Simulation summary

chalcopyrite SnZnN₂ (-1% biaxial strain in the (001) plane) was studied in PET-MAD-S 1.6 (machine-learned potential) (remark: without LO-TO splitting), where its highest optical phonon frequency at Γ equals 662 cm-1.
Within DFT (PBEsol), cubic Sc-Pd-Ag-Zn compound ScPdAgZn in F-43m is found to have a B0 of 120 GPa.
Within RPA@r2SCAN, BaNbNO2 in P4mm is found to have a ΔHf of -2.44 eV/atom.
Within SG4, tetragonal TlNa₂PS₄ in I-42m is found to have a ΔHf of -0.66 eV/atom.
Within DFT (PBEsol), monoclinic ordered Ga₂Te₁.₅S₀.₅Se in Cm (remark: doubtful) is found to have a direction-averaged optical dielectric constant of 7.282 and a zero-frequency electronic refractive index (directional average) of 2.699.
Within r2SCAN meta-GGA, tetragonal GaHCl in I4/mmm (remark: doubtful: two programs disagree under PBEsol) is found to have an average volume per atom of 25.9 Å3/atom.
orthorhombic Ba₃SnS₄ (barium tin sulfide) in Pmm2 (at 6 GPa) was studied in DFT (PBEsol), where its static dielectric constant equals 17.4.
Within r2SCAN meta-GGA, Li2ClI in I-42d (+3% biaxial strain in the (001) plane, other dimensions held) is found to have a calculated lowest direct bandgap of 4.904 eV.
monoclinic ordered Sr₀.₇₅Ca₁.₂₅As in C2 was studied in r2SCAN+D4, where its calculated bandgap equals 0.00 eV.
Within DFT (PBEsol), rhombohedral CsScSe₂ (cesium scandium selenide) in R3m (remark: without LO-TO splitting) is found to have a highest optical phonon frequency at Γ of 269 cm-1.
Within WC, trigonal MgCd₂Sb₂ (magnesium cadmium antimonide) in P-3m1 (on the lattice of MgCd2As2) is found to have a near-Fermi-level density of states (DOS, window half-width ≈ 0.2 eV) of 0.201 states/eV per atom.
rhombohedral Sr₂FeAuO₆ (strontium iron gold oxide) in R-3 was studied in HSE06 hybrid DFT (remark: not the ground state), where its maximum atom-resolved spin moment equals 4.093 Bohr magnetons.
Ni5Sn in Cmmm was studied in SevenNet-l3i5 (machine-learned potential) (remark: without LO-TO splitting), where its highest optical phonon frequency at Γ equals 255 cm-1.
rhombohedral La-Al compound LaAl₃ in R-3m was studied in r2SCAN meta-GGA, where its near-Fermi-level density of states (DOS, window half-width ≈ 0.4 eV) equals 0.524 states/eV per atom and its energy relative to the P63/mmc phase equals 60.86 meV/atom.
orthorhombic Zr-Co-Zn compound ZrCoZn in Imma was studied in PBEsol+SOC, where its near-Fermi-level density of states (DOS, window half-width ≈ 0.2 eV) equals 1.098 states/eV per atom.
tetragonal Ir-Rh-Pt compound IrRhPt₁₀ in I4/mmm (at 1.5 GPa) was studied in HSE06 hybrid DFT, where its calculated bandgap equals 0.00 eV.
Within MVS, cubic NaMoIn₂F₆ (sodium molybdenum indium fluoride) in Fm-3m is found to have a net spin moment of 0.30 Bohr magnetons per atom.
Within PET-OMat-S (machine-learned potential), trigonal ScAgSe₂ (scandium silver selenide) in P3m1 is found to have a ΔHf of -1.08 eV/atom.
rhombohedral Ta₃C₂ (tantalum carbide) in R-3c was studied in PET-OMAD-S (machine-learned potential), where its ΔHf equals -0.66 eV/atom.
orthorhombic Ru-Ni-Al compound RuNiAl₂ in Cmmm was studied in DFT-LDA, where its ΔHf equals -0.73 eV/atom.
triclinic La₃AuS₆ (lanthanum gold sulfide) in P-1 (-3.6% biaxial strain in the (001) plane, other dimensions held) was studied in DFT (PBEsol) (remark: without LO-TO splitting), where its highest optical phonon frequency at Γ equals 378 cm-1.
Within DFT (PBEsol), rhombohedral LuLiSi₂O₆ in R-3 is found to have a harmonic average of the effective mass of holes over crystal directions of 1.688 mₑ, a GH of 94.59 GPa, an isotropic Young's modulus in the Voigt–Reuss–Hill (VRH) scheme of 234.4 GPa, a C11 of 321.4 GPa, a C12 of 76.69 GPa and a C13 of 46.86 GPa.
Within HSE06 hybrid DFT, VTi3C4 in I4/mmm is found to have a lowest optical-branch frequency at the BZ center (negative for an imaginary mode) of 256.4 cm-1.
Within r2SCAN meta-GGA, orthorhombic ordered In₁.₅Ga₀.₅NAs in Amm2 is found to have a ΔHf of -0.04 eV/atom.